Si: the Si(001) surface with 1 F, 1 Si and 1 H added, structure 95e1cc
functional: PBEsol
energy from the start: 0.22 eV